YSc₂Al in P4mm, indium-on-aluminum substitution, 1 out of 8 by DFT-PBEsol => average DOS within approximately ±0.4 eV of the Fermi level 1.191 states/eV per atom
BaSr₂Ag₆ in P6/mmm, neutral strontium vacancy, 27-atom supercell by HSE12 => average DOS within approximately ±0.4 eV of the Fermi level 0.311 states/eV per atom
V₂Mo in Fd-3m by MS1 => average DOS within approximately ±0.4 eV of the Fermi level 0.787 states/eV per atom
PtGaSi in F-43m, lead-on-silicon substitution, 1 out of 8 by r2SCAN+SOC => average DOS within approximately ±0.4 eV of the Fermi level 0.298 states/eV per atom